Computed values

Q: What does r2SCAN + one-dimensional multiphonon theory with HSE06 coupling give for a hydrogen–scandium defect pair (H$_{\mathrm{i}}$–Sc$_{\mathrm{Hf}}$) in monoclinic HfO$_{2}$ (net spin 1 μB at charge -1 and 0 μB at charge -2) (remark: one charge is never the lowest (negative U); the pair isn't bound at some charges; one vibration describes it poorly; the host also self-traps holes; other routes probably dominate; such values missed their lab check badly, and real capture can be far faster)?
A: The direct MPE hole capture cross section at room temperature (initial charge -2) is 5.9e-16 cm².